| Compound | Symmetry | System | Theory | Magnetic moment [μB per atom] |
|---|---|---|---|---|
| tetragonal TiCo2InN | P4/mmm | - | HSE06 | 0.80 |
| CsCl-type iron monoaluminide | - | - | PBE | 0.35 |
| triclinic TiVMo2S8 | P-1 | - | vdW-DF | 0.10 |
| LaMnRuSi2 | I-4m2 | (100) surface, 8.1 Å film | PBEsol | 0.53 |
| rhombohedral Fe2O3 (iron(III) oxide) | R-3c | (10-11) face, thickness t = 7.8 Å | PBEsol | 0.79 |
| monoclinic FeCo3 | P2/m | - | LDA | 1.85 |
| monoclinic Mn2Fe2Co | C2/m | (110) face, thickness t = 11.1 Å | PBEsol | 1.76 |
| hexagonal manganese antimonide | - | (10-10) face, thickness t = 7.1 Å | PBEsol | 1.73 |
| orthorhombic HfNb2TiO8 | Cmm2 | - | optB88-vdW+U | 0.17 |
| MnFe2Co2 | Imm2 | (010) surface, 3.5 Å film | LDA | 2.44 |
| hexagonal WCo | P-6m2 | (11-20) face, thickness t = 8.1 Å | RPBE | 0.34 |
| MnFe2CoNi2 | P2/m | - | LDA | 1.92 |